Computed values

Q: What does PET-MAD-S 1.6 (machine-learned potential) give for CdCl6Cs2Hg (Fm-3m)?
A: The elastic Debye temperature is 177.2 K.

Task: estimate the DFT (r2SCAN) result for ordered Sc0.25In0.75N (Pm-3m).
Answer: elastic Debye temperature 560.1 K

Q: What does DFT-LDA give for Ge2Pb2Se3Te (Cm)?
A: The elastic Debye temperature is 187.3 K.

Task: estimate the DFT (PBEsol) result for AlIn2O6Sc (R3).
Answer: elastic Debye temperature 567.3 K

Task: estimate the DFT (PBEsol) result for ordered K0.25Na0.75H (Pm-3m).
Answer: elastic Debye temperature 438.4 K

Q: What does DFT (PBEsol) give for BaPbSn2S4 (C2/m)?
A: The elastic Debye temperature is 237.9 K.

Q: What does DFT (r2SCAN) give for ordered SnS1.25Te0.75 (R3m)?
A: The elastic Debye temperature is 207.0 K.

Q: What does PET-OMAD-S (machine-learned potential) give for C4Ta3Zr (Pm-3m)?
A: The elastic Debye temperature is 523.1 K.

Q: What does MACE-MPA-0 (machine-learned potential) give for Ga2N3Sc (Cm)?
A: The elastic Debye temperature is 500.0 K.

Task: estimate the PET-OMat-S (machine-learned potential) result for Ge4Pd3Pt (Cmc21).
Answer: elastic Debye temperature 277.9 K

Q: What does SevenNet-0 (machine-learned potential) give for O4RuTa (Pmmm)?
A: The elastic Debye temperature is 408.7 K.

Q: What does SevenNet-0 (machine-learned potential) give for Hf3N6Ta2W (P-6)?
A: The elastic Debye temperature is 314.0 K.